tungsten on the niobium sublattice at the 180-degree (112̄0) domain wall in R3c-phase LiNbO₃, Y-type wall, q = +1, defect at (0.5, 0.5, 0.5) in the rhombohedral cell of the paraelectric parent, 82 Å² of wall per defect / HSE06 on r²SCAN+rVV10 geometries (remark: not checked against measurements) / barrier for the same area of wall without the defect: 0.219 eV
titanium disilicide (TiSi₂) (Fddd), 0.2 at.% excess Ti, axis setting a < b < c / PBEsol + transition-state theory with r²SCAN vibrations (remark: the same calculation in r2SCAN missed its lab check on diffusion in compounds; leaves out a mechanism that could be faster; a lower path may exist) / Arrhenius activation energy at 300 °C of the net-transport (not tracer) diffusivity of whole formula units (along a): 3.41 eV / log10 of the net-transport (not tracer) diffusivity of whole formula units in cm²/s at 100 °C (along a): -47.7 / log10 of the net-transport (not tracer) diffusivity of whole formula units in cm²/s at 300 °C (along a): -31.8 / log10 of the net-transport (not tracer) diffusivity of whole formula units in cm²/s at 400 °C (along a): -27.3
bare Mo(110), reaction InCp → In* + C5H5* (InCp = (cyclopentadienyl)indium), 1.12 nm² cell / optB88-vdW//r²SCAN+rVV10 (remark: r2SCAN+rVV10 missed its lab check on barriers; a higher saddle may lie on the way; the adsorbed molecule has a nearly broken bond) / activation barrier (from the adsorbed state): 0.02 eV
2H-MoSe2 (P63/mmc), Ge on Se's site, with the pure elements as reservoirs / HSE06 (remark: not checked against measurements) / formation energy with Fermi level in mid gap: 2.59 eV / most stable charge with Fermi level in mid gap: -1 e / formation energy with Fermi level at valence band top (charge 0): 2.78 eV / formation energy with Fermi level at valence band top (charge -1): 3.29 eV / formation energy with Fermi level at valence band top (charge -2): 4.40 eV
W2N (I41/amd), r2SCAN structure / r²SCAN + Boltzmann transport with a constant relaxation time (remark: this method missed its lab check on Hall coefficients for a constant mean free path; the lattice has imaginary phonons at 295 K in one or more functionals) / ordinary weak-field Hall coefficient at 295 K (negative if electron-like) (field along a): -2.23 ×10⁻¹⁰ m³/C / ordinary weak-field Hall coefficient at 295 K (negative if electron-like) (field along c): -1.39 ×10⁻¹⁰ m³/C / ordinary weak-field Hall coefficient at 295 K (negative if electron-like) (averaged over directions): -1.95 ×10⁻¹⁰ m³/C
β-silicon nitride, interstitial arsenic atom (Asᵢ), q = +2, S = 1/2, no electron-phonon scattering, defect density 1e20 cm⁻³, orientational average / r²SCAN + T-matrix and Boltzmann transport (remark: this method missed its lab check on dopants that give free carriers; the defect's scattering is probably a little low; leaves out scattering by the defect's spin or reorientation; this method makes the pure crystal's conductivity far too high; rough, as an atom is too loosely held to be harmonic) / lattice thermal conductivity at 300 K (with only the defect's force-constant change, as if it had no mass): 125 W/(m K)
gaseous RuO2F2⁻, doublet, anion of: difluorodioxoruthenium / r²SCAN-D4//ωB97X-D3(BJ) / electronic energy of the quartet relative to the doublet: 0.23 eV
polar Pca2₁ Hf₀.₅Zr₀.₅O₂ containing Al on 6.25% of cation sites together with compensating O-site vacancies on 1.56% of O sites, +1% biaxially strained (111) film, disorder represented by a single Hf₁₅Zr₁₅Al₂O₆₃ SQS, concerted polarization flip via Pbcm as the oxygens pass between cations from one side of their plane to the other / r²SCAN+rVV10 (remark: this method missed its lab check; real films switch at far lower fields) / intrinsic coercive field from the path's steepest slope (forward): 16.9 MV/cm / intrinsic coercive field from the path's steepest slope (backward): 15.5 MV/cm